DFT results

Q: What does r²SCAN+rVV10 give for the reaction As-Se + HCl → As-Cl + H-Se of one molecule with one As-Se bond in amorphous As2Se3 (at one 2.42 Å bond picked as typical, with the attacked As bonded to 3 Se, and the leaving Se to 2 As at an angle of 100° to the bond, before the molecule comes) (remark: a learned potential made the glass)?
A: The net Bader charge of the arsenic atom under attack is 0.51 e and the atoms-in-molecules (AIM) net charge of the leaving selenium is -0.33 e.